Simulation summary

cubic Ca3GaO (Pm-3m, no. 221) by DFT-r2SCAN => minimum calcium–oxygen bond distance d_min 2.39 Å, minimum calcium–gallium bond distance d_min 3.37 Å
trigonal Ba2V2F11 (P32, no. 145) by r2SCAN+U => minimum vanadium–fluorine bond distance d_min 1.76 Å, minimum barium–fluorine bond distance d_min 2.52 Å
BaSrPdSi (R3m) by r2SCAN+rVV10 => minimum palladium–silicon bond distance d_min 2.51 Å, minimum strontium–palladium bond distance d_min 3.20 Å, minimum barium–silicon bond distance d_min 3.32 Å
monoclinic CsCdRuBr6 (C2, no. 5) by r2SCAN+rVV10 => minimum ruthenium–bromine bond distance d_min 2.51 Å, minimum cadmium–bromine bond distance d_min 2.74 Å, minimum cesium–bromine bond distance d_min 3.52 Å
rhombohedral Hf2VAl3 (R-3m, no. 166) by DFT-r2SCAN => dNN(Al–Al) 2.64 Å, minimum vanadium–aluminum bond distance d_min 2.64 Å, minimum hafnium–aluminum bond distance d_min 3.07 Å
monoclinic Rb2VPoSe2 (C2/m, no. 12) by r2SCAN+rVV10 => minimum vanadium–selenium bond distance d_min 2.27 Å, minimum vanadium–polonium bond distance d_min 2.59 Å, minimum rubidium–selenium bond distance d_min 3.40 Å
rhombohedral Y2Th (R-3m, no. 166) by DFT-r2SCAN => minimum yttrium–thorium bond distance d_min 3.50 Å
trigonal VO2F (vanadium dioxyfluoride) (P31, no. 144) by DFT-r2SCAN => minimum vanadium–oxygen bond distance d_min 1.62 Å, minimum vanadium–fluorine bond distance d_min 1.85 Å
Mg2(BO3)F (R-3c) by DFT-r2SCAN => minimum boron–oxygen bond distance d_min 1.38 Å, minimum magnesium–fluorine bond distance d_min 1.87 Å
orthorhombic KPdPaTe3 (Cmcm, no. 63) by r2SCAN+rVV10 => minimum palladium–tellurium bond distance d_min 2.69 Å, minimum protactinium–tellurium bond distance d_min 2.99 Å, minimum potassium–tellurium bond distance d_min 3.49 Å
monoclinic Ba3Mg7Sn4 (C2/m, no. 12) by DFT-r2SCAN => minimum magnesium–tin bond distance d_min 2.94 Å, minimum barium–tin bond distance d_min 3.56 Å
C4H4N2OS (P21/c) by r2SCAN+rVV10 => minimum hydrogen–nitrogen bond distance d_min 1.03 Å, minimum carbon–hydrogen bond distance d_min 1.08 Å, minimum carbon–oxygen bond distance d_min 1.23 Å, minimum carbon–nitrogen bond distance d_min 1.35 Å, minimum carbon–sulfur bond distance d_min 1.68 Å
tetragonal Ba2CuAu3Ga4 (P-4m2, no. 115) by DFT-r2SCAN => minimum gold–gallium bond distance d_min 2.59 Å, minimum copper–gallium bond distance d_min 2.59 Å, minimum barium–copper bond distance d_min 3.46 Å
orthorhombic Sc5MgZn6 (Immm, no. 71) by DFT-r2SCAN => minimum scandium–zinc bond distance d_min 2.84 Å, minimum magnesium–zinc bond distance d_min 2.85 Å
monoclinic Rb3NdY2S6 (C2/m, no. 12) by r2SCAN+rVV10 => minimum yttrium–sulfur bond distance d_min 2.77 Å, minimum neodymium–sulfur bond distance d_min 2.85 Å, minimum rubidium–sulfur bond distance d_min 3.27 Å
tetragonal Mg2AuZn (P4/mmm, no. 123) by DFT-r2SCAN => minimum magnesium–gold bond distance d_min 2.81 Å, minimum magnesium–zinc bond distance d_min 2.84 Å